DFT results

* WCoNi4 (C2/m): r²SCAN elastic constant (C11) 436 GPa, elastic constant (C12) 175 GPa, elastic constant (C13) 141 GPa, elastic constant (C22) 455 GPa, elastic constant (C23) 131 GPa, elastic constant (C33) 443 GPa
* Mg2PtSi (P63/mmc): r²SCAN unscreened plasma energy of free electrons 4.62 eV, least unscreened plasma energy over polarisations 2.37 eV, lowest plasmon 16.41 eV, sunlight absorbed by an opaque piece 52 %, daylight through a 10 nm film 26 %, width of hyperbolic range 0.36 eV
* Ba6PdAgAu2 (R3): r²SCAN mean Bader basin volume (Ba) 40.1 Å³, mean Bader basin volume (Pd) 46.5 Å³, mean Bader basin volume (Ag) 50.6 Å³, mean Bader basin volume (Au) 50.2 Å³
* ScTi4N5 (Immm): r²SCAN field gradient Vzz (Sc) -2.22 ×10²¹ V/m², field gradient's asymmetry (Sc) 0.23, quadrupole coupling size (Sc) 11.8 MHz, highest NQR line (Sc) 2.52 MHz
* Rb3Sc2PuSe6 (C2/m): r²SCAN+rVV10 effective density of valence states at 300 K 3.1e+20 per cm³, distance to the next valence band of its spin 0.00 eV, distance to the valence top of the other spin 0.89 eV
* BiSn4Se5 (I4): r²SCAN+rVV10 reflectance (450 nm) 63 %, reflectance (550 nm) 62 %, reflectance (633 nm) 60 %, reflectance (650 nm) 59 %
* C8H16CuN8Ni (P-1): HSE sizes of the largest moments within atomic spheres (Cu) 0.70 μB
* La2ZnTi3O10 (I-4m2): r²SCAN distance to the next valence band 0.00 eV
* Cr2ZrSbO8 (Cmmm): r²SCAN+U bulk modulus 218 GPa
* Cu2TiSn (Pmmn): r²SCAN permittivity at 633 nm (ε1) 0.43, permittivity at 633 nm (ε2) 15
* Zr2Mn3Si (P6_3/mmc): r²SCAN states at the Fermi level per eV per atom of its element (Zr 4d) 0.57, states at the Fermi level per eV per atom of its element (Mn 3d) 0.56, states at the Fermi level per eV per atom of its element (Si 3p) 0.20
* CsAuNpS3 (Cmcm): HSE computed least direct gap 1.92 eV
* V2FeCo9 (P4/mmm): r²SCAN colour CIELAB (L*) 84, colour CIELAB (a*) 2, colour CIELAB (b*) 2, colour CIELAB (C*) 3
* RbFe2Te3 (Cmcm): HSE computed least direct gap 1.45 eV, computed band gap with spin-orbit coupling 1.32 eV
* Mg2RuSi2 (C2/m): r²SCAN plasma frequency 3.61 eV, rms Fermi velocity 4.81 ×10⁵ m/s, resistivity times mean free path 19.5 ×10⁻¹⁶ Ω m², lowest plasma frequency 3.10 eV, highest plasma frequency 4.14 eV, resistivity times mean free path along best axis 14.5 ×10⁻¹⁶ Ω m²
* Ni7Zn6Ge2 (Fd-3m): r²SCAN states at the Fermi level per eV per atom of its element (Ni 3d) 0.53, states at the Fermi level per eV per atom of its element (Zn 3d) 0.010, states at the Fermi level per eV per atom of its element (Ge 4s) 0.046, states at the Fermi level per eV per atom of its element (Ge 4p) 0.40